Simulation summary

Q: What does r2SCAN+rVV10 give for monoclinic Hf2SnO5 [P2_1/c]?
A: The volumetric mass density is 8.95 g/cm^3, the energy above the convex hull of competing phases is 26 meV atom⁻¹ and the crystal binding energy relative to isolated atoms is 7.12 eV per atom.

Q: What does r2SCAN give for hexagonal Mn3AlB [P6_3/mmc]?
A: The volumetric mass density is 5.43 g/cm^3, the energy above the convex hull of competing phases is 149 meV atom⁻¹, the crystal binding energy relative to isolated atoms is 4.07 eV per atom and the total DOS at the Fermi energy is 0.50 per eV per atom.